Simulation summary

| compound | symmetry | system | method | remark | result |
|---|---|---|---|---|---|
| Ge3Si | R-3m, rhombohedral | B-for-Si substitution (B_Si), sublattice concentration 1/8 | GGA-PBE | - | lattice parameter a 3.981 Å; cell parameter along the c axis 39.11 Å; average nearest-neighbor distance at the 4-coordinate dopant site 2.167 Å; volumetric strain based on volume per atom -2.656 % |
| Li2TaNbO6 | R-3, rhombohedral | - | r²SCAN | - | average volume per atom 10.6 Å3/atom |
| Mg2Sn2As3 | R3m | - | GGA-PBE | without LO-TO splitting | highest Γ-point phonon frequency 217 cm-1 |
| Ga5As2Sb3 | Imm2, orthorhombic | - | GGA-PBEsol | - | average volume per atom 26.1 Å3/atom |
| AgTcO4 | I41/a | neutral Ag vacancy, 24-atom cell | r²SCAN | - | net spin magnetization integrated over the cell 1 μ_B; highest spin magnetic moment among all atomic sites 0.208 μ_B |
| La2YScO6 | R3, rhombohedral | - | SevenNet-l3i5+D3(BJ) (machine-learned potential) | - | formation energy -3.56 eV/atom |
| MgCdZn2O4 | P3m1, trigonal | neutral O vacancy (V_O) (next to 3 Mg and 1 Zn), 32-atom supercell | GGA-PBEsol | - | average outward displacement of the defect's nearest neighbors -0.047 Å; greatest distance moved by any host atom 0.294 Å |
| Ti2Sn2S7Se | P3m1 | neutral Sn-on-Ti antisite (next to 6 S), 36-atom cell | PBE+D3(BJ) | - | average outward displacement of the defect's nearest neighbors 0.118 Å; greatest distance moved by any host atom 0.129 Å |